loss of one F atom from adsorbed RuOF to the Ru(0001) surface, leaving RuO* and F*
functional: rev-vdW-DF2
Ru-F bond length in the transition state (breaking bond): 3.05 Å
ν_imag of the transition state (magnitude, slab frozen): 125 cm^-1
net adsorbate charge at the transition state from Bader analysis: -0.96 e
zero-point energy correction to the forward activation energy: -0.02 eV

reaction RuF4* → RuF3* + F* on Al-terminated RuAl(100) precovered with 11.2 F per nm², supercell area of 1.07 nm²
functional: rev-vdW-DF2
remark: the surface itself rearranges; the layer rearranges into a higher form than its reference, and a lower one may exist
Ru-F bond length in the transition state (breaking bond): 2.70 Å
ν_imag of the transition state (magnitude, slab frozen): 86 cm^-1
net adsorbate charge at the transition state from Bader analysis: -2.95 e
zero-point energy correction to the forward activation energy: -0.04 eV

the reaction RuF* + H* → Ru* + HF* on Ru/Si-terminated CsCl-type RuSi(110)
functional: rev-vdW-DF2
remark: the saddle is only one stage's, and another may be higher; DFT didn't follow the whole path
Ru-F bond length in the transition state (breaking bond): 4.42 Å
TS F···H distance (bond formation): 0.94 Å
ν_imag of the transition state (magnitude, slab frozen): 78 cm^-1
net adsorbate charge at the transition state from Bader analysis: -0.68 e
zero-point energy correction to the forward activation energy: 0.04 eV